Computed values

With r²SCAN, we obtain for YZnGa2 [P4/mmm] a N(E) within ~0.4 eV of EF of 0.317 states/eV per atom.